DFT results

a-SiO$_{2}$ (4.1 OH/nm²), band of the O-H stretch of weakly hydrogen-bonded OH bonded to Si (one mode per cell) at the reacting site before the step O-H* + O-MoCl4* → (O)2MoCl3* + HCl (earlier: MoCl5 binds at O-H and loses Cl as HCl), cell area 1.5 nm² | r2SCAN+rVV10 (remark: one small patch, and a learned potential made the glass) | avg. bond length (stretching bonds) 0.964 Å | Cartesian interatomic force constant along the bond 47.9 eV/Å² | H···Cl hydrogen-bond length 2.46 Å